[LAK on r²SCAN geometries] melt-quenched amorphous InGaZnO4 (quench rate 270 K/ps), In atom (neighbours O at 2.08, 2.11, 2.14, 2.15 and 2.17 Å; nearest metal Zn at 2.84 Å; 5.93 Å from the defect) at an O vacancy holding one H (charge 0; as H on metal; the missing O was bonded to 2 In and 1 Ga; nearest metals Ga at 1.7 Å, In at 2.3 Å, In at 3.3 Å, Ga at 3.5 Å and Zn at 3.7 Å) (remark: a learned potential made the glass; this form is never the stable one in HSE06): s-orbital spin population in the atom's PAW sphere = 0.001 electrons, spin-up minus spin-down p occupancy of the atom's PAW sphere = -0.002 electrons, d-orbital spin population in the atom's PAW sphere = 0.000 electrons